{"compound": "Bi2Mg8O11", "space_group": "P-1", "system": "element: O, temperature: 1200, vacancies: 2", "method": "PET-MAD corrected by r2SCAN+U, by classical dynamics", "log10 of the O tracer diffusion coefficient (or its upper bound) at 1200 K with 2% O vacancies, from MD with a DFT-corrected potential [cm²/s]": -5.79, "log O-ion conductivity (or upper bound) at 1200 K with 2% O vacancies [log₁₀ of S/cm]": -0.39}
{"compound": "ordered Hf0.5Ti0.5O2", "space_group": "Pmma, no. 51", "system": "element: O, temperature: 1200, vacancies: 2", "method": "PET-MAD corrected by r2SCAN+U, by classical dynamics", "remark": "perhaps an upper limit, from simulated cells that differ widely", "log10 of the O tracer diffusion coefficient (or its upper bound) at 1200 K with 2% O vacancies, from MD with a DFT-corrected potential [cm²/s]": -7.08}
{"compound": "La2MgSiO6", "space_group": "R-3, no. 148", "system": "element: O, temperature: 1200, vacancies: 2", "method": "PET-MAD corrected by r2SCAN+U, by classical dynamics", "log10 of the O tracer diffusion coefficient (or its upper bound) at 1200 K with 2% O vacancies, from MD with a DFT-corrected potential [cm²/s]": -7.14, "log O-ion conductivity (or upper bound) at 1200 K with 2% O vacancies [log₁₀ of S/cm]": -1.66, "activation energy for O diffusion with 2% O vacancies from MD with a DFT-corrected potential [eV]": 0.73}
{"compound": "beta-MgMoO4", "system": "element: O, temperature: 1200, vacancies: 2", "method": "PET-MAD corrected by r2SCAN+U, by classical dynamics", "log10 of the O tracer diffusion coefficient (or its upper bound) at 1200 K with 2% O vacancies, from MD with a DFT-corrected potential [cm²/s]": -8.15, "activation energy for O diffusion with 2% O vacancies from MD with a DFT-corrected potential [eV]": 1.09}
{"compound": "norsethite BaMg(CO3)2", "space_group": "R-3m, no. 166", "system": "element: O, temperature: 1200, vacancies: 2", "method": "PET-MAD corrected by r2SCAN, by classical dynamics", "log10 of the O tracer diffusion coefficient (or its upper bound) at 1200 K with 2% O vacancies, from MD with a DFT-corrected potential [cm²/s]": -6.63, "log10 partial ionic conductivity of oxygen at 1200 K with 2% of O sites unoccupied (DFT-corrected force-field MD, value or upper bound) [S/cm]": -0.94, "activation energy for O diffusion with 2% O vacancies from MD with a DFT-corrected potential [eV]": 0.42}